DFT results

r2SCAN, averaged at 300 K run on cubic perovskite lead metagermanate finished: average effective mass of holes = 0.62 m_e
Boltzmann transport at a constant relaxation time (r2SCAN's bands fitted to HSE06's, with spin-orbit coupling) run on NbCs3Se2S2 (space group Fmm2) finished: conductivity mass for p-type doping of 10²¹ cm⁻³ at 600 K = 17.3 m_e, thermopower at 600 K for hole doping of 10²¹ cm⁻³ within the constant scattering time approximation = 164 uV/K, best-to-worst-axis S²σ ratio at 600 K, at the electron concentration that maximises the best-axis S²σ = 1.5, best-to-worst-axis S²σ ratio at 600 K, at the hole concentration that maximizes the best-axis S²σ = 1.6, complexity factor Nv*K* for n-type doping of 10²¹ carriers/cm³ at 600 K = 1.1, hole complexity factor at 600 K and p = 10²¹ cm⁻³ = 0.1
anisotropic Eliashberg theory in PBEsol run on MgCd (space group Pmma) finished: Tc obtained by solving the anisotropic Eliashberg equations = 0.0 K
r2SCAN run on cubic rhenium(VI) oxide (space group Pm-3m) finished: spin polarization P of the electric current (P < 0 for minority spin) = 0.0 %